Calculated properties

We ran r²SCAN on orthorhombic LuZn₃ (Pnma) (r2SCAN structure, axes b < a < c) and found that its resistivity–mean free path product for transport along a, constant-λ approximation is 15.2 ×10⁻¹⁶ Ω m², its resistivity–mean free path product for transport along b, constant-λ approximation is 12.8 ×10⁻¹⁶ Ω m², its ρλ along the c axis at constant λ is 24.8 ×10⁻¹⁶ Ω m² and its ρ·λ (constant-MFP model, with ρ taken as 3/Tr σ) is 16.3 ×10⁻¹⁶ Ω m².
We ran r²SCAN on orthorhombic GePtZr (Pnma) (r2SCAN structure, axes b < a < c) (remark: its Fermi surface is small, so slight doping could change this greatly) and found that its resistivity–mean free path product for transport along a, constant-λ approximation is 226 ×10⁻¹⁶ Ω m², its resistivity–mean free path product for transport along b, constant-λ approximation is 130 ×10⁻¹⁶ Ω m², its ρλ along the c axis at constant λ is 201 ×10⁻¹⁶ Ω m² and its ρ·λ (constant-MFP model, with ρ taken as 3/Tr σ) is 175 ×10⁻¹⁶ Ω m².
We ran HSE06 on NbPd2 (Immm) (r2SCAN structure, axes a < b < c) and found that its resistivity–mean free path product for transport along a, constant-λ approximation is 6.37 ×10⁻¹⁶ Ω m², its resistivity–mean free path product for transport along b, constant-λ approximation is 8.30 ×10⁻¹⁶ Ω m², its ρλ along the c axis at constant λ is 15.4 ×10⁻¹⁶ Ω m² and its ρ·λ (constant-MFP model, with ρ taken as 3/Tr σ) is 8.76 ×10⁻¹⁶ Ω m².
When hexagonal Ge₂Ni₃Sr (P6₃/mmc) is calculated with PBEsol (remark: not checked against measurements), the resistivity–mean free path product for transport along a, constant-λ approximation is 8.93 ×10⁻¹⁶ Ω m², the ρλ along the c axis at constant λ is 89.3 ×10⁻¹⁶ Ω m² and the directionally averaged resistivity–mean free path product, constant-λ approximation is 12.8 ×10⁻¹⁶ Ω m².
We ran PBEsol on Cu3Au-type HfRh₃ (remark: not checked against measurements) and found that its resistivity–mean free path product, constant-λ approximation is 7.10 ×10⁻¹⁶ Ω m².
When NbRhSi (Pnma) (r2SCAN structure, axes b < a < c) is calculated with r2SCAN+SOC, the resistivity–mean free path product for transport along a, constant-λ approximation is 58.1 ×10⁻¹⁶ Ω m², the resistivity–mean free path product for transport along b, constant-λ approximation is 42.8 ×10⁻¹⁶ Ω m², the ρλ along the c axis at constant λ is 57.8 ×10⁻¹⁶ Ω m² and the ρ·λ (constant-MFP model, with ρ taken as 3/Tr σ) is 51.9 ×10⁻¹⁶ Ω m².
We ran PBEsol on CsRh2As2 (I4/mmm) (r2SCAN structure) and found that its resistivity–mean free path product for transport along a, constant-λ approximation is 19.3 ×10⁻¹⁶ Ω m², its ρλ along the c axis at constant λ is 112 ×10⁻¹⁶ Ω m² and its ρ·λ (constant-MFP model, with ρ taken as 3/Tr σ) is 26.7 ×10⁻¹⁶ Ω m².
We ran r2SCAN+SOC on TaBe2 (Fd-3m) (r2SCAN structure) and found that its resistivity–mean free path product, constant-λ approximation is 16.4 ×10⁻¹⁶ Ω m².
When anti-Th3P4-type La₄Sb₃ (r2SCAN structure) is calculated with r²SCAN (remark: without dispersion, so weakly bound layers or chains may lie too far apart), the resistivity–mean free path product, constant-λ approximation is 25.7 ×10⁻¹⁶ Ω m².
We ran LAK on beta′-AgZn (Pm-3m) (r2SCAN structure) and found that its resistivity–mean free path product, constant-λ approximation is 8.22 ×10⁻¹⁶ Ω m².
We ran HSE06 on antiperovskite AlLa₃N (Pm3̄m) (r2SCAN structure) (remark: without dispersion, so weakly bound layers or chains may lie too far apart) and found that its resistivity–mean free path product, constant-λ approximation is 24.8 ×10⁻¹⁶ Ω m².
When orthorhombic RhTaTe₄ (Pmn2₁) (r2SCAN structure, axes a < b < c) is calculated with LAK (remark: without dispersion, so weakly bound layers or chains may lie too far apart; its Fermi surface is small, so slight doping could change this greatly), the resistivity–mean free path product for transport along a, constant-λ approximation is 100 ×10⁻¹⁶ Ω m², the resistivity–mean free path product for transport along b, constant-λ approximation is 640 ×10⁻¹⁶ Ω m², the ρλ along the c axis at constant λ is 489 ×10⁻¹⁶ Ω m² and the ρ·λ (constant-MFP model, with ρ taken as 3/Tr σ) is 221 ×10⁻¹⁶ Ω m².
When cubic AuIn₂ (Fm3̄m) is calculated with TASK (remark: not checked against measurements), the resistivity–mean free path product, constant-λ approximation is 11.1 ×10⁻¹⁶ Ω m².
When SrCd2Ga2 (I4/mmm) (r2SCAN structure) is calculated with LAK, the resistivity–mean free path product for transport along a, constant-λ approximation is 17.5 ×10⁻¹⁶ Ω m², the ρλ along the c axis at constant λ is 11.5 ×10⁻¹⁶ Ω m² and the ρ·λ (constant-MFP model, with ρ taken as 3/Tr σ) is 14.9 ×10⁻¹⁶ Ω m².
When hcp magnesium is calculated with LAK (remark: not checked against measurements), the resistivity–mean free path product for transport along a, constant-λ approximation is 11.7 ×10⁻¹⁶ Ω m², the ρλ along the c axis at constant λ is 9.99 ×10⁻¹⁶ Ω m² and the directionally averaged resistivity–mean free path product, constant-λ approximation is 11.1 ×10⁻¹⁶ Ω m².
We ran r2SCAN+SOC on LaNi2Si2 (I4/mmm) (r2SCAN structure) and found that its resistivity–mean free path product for transport along a, constant-λ approximation is 12.2 ×10⁻¹⁶ Ω m², its ρλ along the c axis at constant λ is 10.4 ×10⁻¹⁶ Ω m² and its ρ·λ (constant-MFP model, with ρ taken as 3/Tr σ) is 11.6 ×10⁻¹⁶ Ω m².
We ran HSE06 on orthorhombic Bi₃Sr₂ (Pnna) (r2SCAN structure, axes c < b < a) (remark: without dispersion, so weakly bound layers or chains may lie too far apart) and found that its resistivity–mean free path product for transport along a, constant-λ approximation is 139 ×10⁻¹⁶ Ω m², its resistivity–mean free path product for transport along b, constant-λ approximation is 29.9 ×10⁻¹⁶ Ω m², its ρλ along the c axis at constant λ is 32.3 ×10⁻¹⁶ Ω m² and its ρ·λ (constant-MFP model, with ρ taken as 3/Tr σ) is 42.0 ×10⁻¹⁶ Ω m².
When beta-lithium aluminide (Fd3̄m) is calculated with r2SCAN+SOC (remark: not checked against measurements), the resistivity–mean free path product, constant-λ approximation is 42.1 ×10⁻¹⁶ Ω m².
When orthorhombic Ni₃Sb (r2SCAN structure, axes a < c < b) is calculated with r²SCAN, the resistivity–mean free path product for transport along a, constant-λ approximation is 6.81 ×10⁻¹⁶ Ω m², the resistivity–mean free path product for transport along b, constant-λ approximation is 11.4 ×10⁻¹⁶ Ω m², the ρλ along the c axis at constant λ is 8.75 ×10⁻¹⁶ Ω m² and the ρ·λ (constant-MFP model, with ρ taken as 3/Tr σ) is 8.61 ×10⁻¹⁶ Ω m².
We ran PBEsol on hexagonal BaZrSe3 (P63/mmc) (r2SCAN structure) (remark: without dispersion, so weakly bound layers or chains may lie too far apart; its Fermi surface is small, so slight doping could change this greatly; it has a gap, or nearly one, in some functional, so may be no metal) and found that its resistivity–mean free path product for transport along a, constant-λ approximation is 306 ×10⁻¹⁶ Ω m², its ρλ along the c axis at constant λ is 227 ×10⁻¹⁶ Ω m² and its ρ·λ (constant-MFP model, with ρ taken as 3/Tr σ) is 274 ×10⁻¹⁶ Ω m².
When rhombohedral Cu₄NaSb₂ (R3̄m) (r2SCAN structure) is calculated with HSE06, the resistivity–mean free path product for transport along a, constant-λ approximation is 14.7 ×10⁻¹⁶ Ω m², the ρλ along the c axis at constant λ is 1210 ×10⁻¹⁶ Ω m² and the ρ·λ (constant-MFP model, with ρ taken as 3/Tr σ) is 21.9 ×10⁻¹⁶ Ω m².
When tetragonal Hf₂Si (dihafnium silicide) (I4/mcm) is calculated with r2SCAN+SOC (remark: not checked against measurements), the resistivity–mean free path product for transport along a, constant-λ approximation is 31.9 ×10⁻¹⁶ Ω m², the ρλ along the c axis at constant λ is 12.3 ×10⁻¹⁶ Ω m² and the directionally averaged resistivity–mean free path product, constant-λ approximation is 20.8 ×10⁻¹⁶ Ω m².
When Ir2ZnB2 (I4/mmm) (r2SCAN structure) is calculated with PBEsol, the resistivity–mean free path product for transport along a, constant-λ approximation is 25.1 ×10⁻¹⁶ Ω m², the ρλ along the c axis at constant λ is 125 ×10⁻¹⁶ Ω m² and the ρ·λ (constant-MFP model, with ρ taken as 3/Tr σ) is 34.2 ×10⁻¹⁶ Ω m².
When Ca4Rh3H12 (Im-3m) (r2SCAN structure) is calculated with r²SCAN, the resistivity–mean free path product, constant-λ approximation is 18.6 ×10⁻¹⁶ Ω m².
When orthorhombic HfPtSi (Pnma) (r2SCAN structure, axes b < a < c) is calculated with HSE06 (remark: its Fermi surface is small, so slight doping could change this greatly), the resistivity–mean free path product for transport along a, constant-λ approximation is 224 ×10⁻¹⁶ Ω m², the resistivity–mean free path product for transport along b, constant-λ approximation is 116 ×10⁻¹⁶ Ω m², the ρλ along the c axis at constant λ is 248 ×10⁻¹⁶ Ω m² and the ρ·λ (constant-MFP model, with ρ taken as 3/Tr σ) is 175 ×10⁻¹⁶ Ω m².
When NiAs-type ScTe (P63/mmc) (r2SCAN structure) is calculated with LAK (remark: without dispersion, so weakly bound layers or chains may lie too far apart), the resistivity–mean free path product for transport along a, constant-λ approximation is 27.4 ×10⁻¹⁶ Ω m², the ρλ along the c axis at constant λ is 12.7 ×10⁻¹⁶ Ω m² and the ρ·λ (constant-MFP model, with ρ taken as 3/Tr σ) is 19.7 ×10⁻¹⁶ Ω m².
We ran r²SCAN on Mg5Hg3 (P63/mcm) (r2SCAN structure) and found that its resistivity–mean free path product for transport along a, constant-λ approximation is 18.2 ×10⁻¹⁶ Ω m², its ρλ along the c axis at constant λ is 15.0 ×10⁻¹⁶ Ω m² and its ρ·λ (constant-MFP model, with ρ taken as 3/Tr σ) is 17.0 ×10⁻¹⁶ Ω m².
We ran r²SCAN on CsCl-type LuHg (Pm-3m) (r2SCAN structure) and found that its resistivity–mean free path product, constant-λ approximation is 12.0 ×10⁻¹⁶ Ω m².
When hexagonal B₃ClLa₂ (P6̄m2) (r2SCAN structure) is calculated with r2SCAN+SOC, the resistivity–mean free path product for transport along a, constant-λ approximation is 46.4 ×10⁻¹⁶ Ω m², the ρλ along the c axis at constant λ is 34.2 ×10⁻¹⁶ Ω m² and the ρ·λ (constant-MFP model, with ρ taken as 3/Tr σ) is 41.5 ×10⁻¹⁶ Ω m².
When orthorhombic Ca₂CdPt₂ (Immm) (r2SCAN structure, axes a < b < c) is calculated with r²SCAN, the resistivity–mean free path product for transport along a, constant-λ approximation is 11.4 ×10⁻¹⁶ Ω m², the resistivity–mean free path product for transport along b, constant-λ approximation is 14.0 ×10⁻¹⁶ Ω m², the ρλ along the c axis at constant λ is 21.6 ×10⁻¹⁶ Ω m² and the ρ·λ (constant-MFP model, with ρ taken as 3/Tr σ) is 14.6 ×10⁻¹⁶ Ω m².
We ran PBEsol on ScNi (Pm-3m) (r2SCAN structure) and found that its resistivity–mean free path product, constant-λ approximation is 7.22 ×10⁻¹⁶ Ω m².
When ScRh6P4 (P-6) (r2SCAN structure) is calculated with HSE06, the resistivity–mean free path product for transport along a, constant-λ approximation is 73.2 ×10⁻¹⁶ Ω m², the ρλ along the c axis at constant λ is 17.8 ×10⁻¹⁶ Ω m² and the ρ·λ (constant-MFP model, with ρ taken as 3/Tr σ) is 36.0 ×10⁻¹⁶ Ω m².